PBE0-D3(BJ) predicts that the gas-phase reaction TaCl4(NHiPr) → TaHCl4 + HN=CMe2 (remark: not checked against measurements; the saddle lies below the separated products) has a ΔH‡_298K for a single step of 153.8 kJ mol⁻¹ and a single-step entropy of activation, ΔS‡, at 298 K and 1 bar of -11 J/(mol K).
ωB97M-V//PBE0-D3(BJ) gives the gas-phase reaction VO(NMe2)3 → V(O)H(NMe2)2 + MeN=CH2 (remark: not checked against measurements) a ΔH‡_298K for a single step of 209.3 kJ mol⁻¹, a single-step barrier height in Gibbs free energy at 298 K and 1 bar of 209 kJ mol⁻¹, a single-step barrier height in Gibbs free energy at 500 K and 1 bar of 208 kJ mol⁻¹ and a single-step barrier height in Gibbs free energy at 700 K and 1 bar of 208 kJ mol⁻¹.